Calculated properties

Mo2OBr2Cl4 (P-1, #2)
functional: hybrid DFT (HSE06)
calculated energy gap: 1.57 eV

AgCu5P2 (P-4, #81)
functional: r2SCAN+rVV10
calculated energy gap: 0.00 eV

CuCaLi3Te3 (R3m, #160)
functional: hybrid DFT (HSE06)
calculated energy gap: 2.44 eV

GaCo2BiO5 (Cmcm, #63)
functional: r2SCAN+U+rVV10
calculated energy gap: 2.61 eV